Compound	Space group	Case	Functional	Remark	Result
Li3CdF6	R3	-	HSE06	-	computed band gap 0.3 eV
ZnPtIrO₆	P3̄1c, No. 163	-	r²SCAN	-	sizes of spin moments (with spin-orbit coupling, Ir) 0.87 μB; sizes of spin moments (with spin-orbit coupling, O) 0.16 μB
wurtzite GaN	P6₃mc, No. 186	point defect W_Ga	r2SCAN with HSE06 band edges	further charges may be stable	transition level above valence band (+2/+1) 1.98 eV; transition level below conduction band (+2/+1) 1.22 eV
HfZr₂Ir₂PdAl₃	Amm2, No. 38	193Ir Mössbauer spectrum	r²SCAN	-	quadrupole splitting (Ir) 6.83 mm/s; field gradient Vzz (Ir) 44.3 ×10²¹ V/m²; field gradient's asymmetry (Ir) 0.02
Ti₆FeRu	I4/mmm, No. 139	-	r2SCAN + SOC	-	magnetic anisotropy constant 0.013 MJ/m³; magnetic anisotropy energy 0.010 meV per magnetic atom
Hg2TcF5	C2/m	-	r2SCAN+rVV10	-	field gradient Vzz (Hg) 22.2 ×10²¹ V/m²; field gradient's asymmetry (Hg) 0.78; quadrupole coupling size (Hg) 207 MHz; highest NQR line (Hg) 114 MHz
Mn₆NiPt	P4/mmm, No. 123	-	r2SCAN + SOC	-	orbital moments (spins along a, Pt) 0.026 μB
TiFe4Si3	P4/mmm	holes	HSE06 + SOC	-	Seebeck coefficient at 900 K (doping 1e+21 per cm³) 105 μV/K
SrPdIrO6	P-31c	193Ir Mössbauer spectrum	r²SCAN	-	quadrupole splitting (Ir) 1.54 mm/s; field gradient Vzz (Ir) 9.98 ×10²¹ V/m²; field gradient's asymmetry (Ir) 0.00
TaNiB2	Pnma	holes	HSE06 + SOC	-	Seebeck coefficient at 600 K (doping 1e+20 per cm³) 9 μV/K
calcium oxide (100)/CZTS(001) heterojunction	-	-	r2SCAN+rVV10 with HSE06 band edges	-	valence offset (film less substrate) -1.78 eV; conduction offset (film less substrate) 2.20 eV
ZnRuSbO₆	P4₂nm, No. 102	-	r2SCAN + SOC	-	magnetic anisotropy constant -1.90 MJ/m³; magnetic anisotropy energy -1.2 meV per magnetic atom
monoclinic LaVO₄	-	point defect Oᵢ, in the growth that favours it most	r2SCAN with HSE06 band edges	-	formation energy with Fermi level at valence band top (charge +2) 0.48 eV
HfIr₄Sn₆	I4̄2m, No. 121	-	r²SCAN	-	field gradient Vzz (Hf) 14.3 ×10²¹ V/m²; quadrupole coupling size (Hf) 1165 MHz; highest NQR line (Hf) 250 MHz; field gradient Vzz (Ir) -5.46 ×10²¹ V/m²; field gradient's asymmetry (Ir) 0.19
Zn₂GaPN₄	I4̄, No. 82	point defect Mn_Zn, site 2a at 0 0 0, in equilibrium with the phases into which the crystal would decompose	r2SCAN with HSE06 band edges	-	formation energy with Fermi level at valence band top (charge +3) -1.06 eV; formation energy with Fermi level at valence band top (charge +2) -0.99 eV; formation energy with Fermi level at valence band top (charge +1) -0.54 eV; formation energy with Fermi level at valence band top (charge 0) 0.48 eV
LuAuGe	P6₃mc, No. 186	197Au Mössbauer spectrum	r²SCAN	-	quadrupole splitting (Au) 1.05 mm/s; field gradient Vzz (Au) 9.86 ×10²¹ V/m²; field gradient's asymmetry (Au) 0.00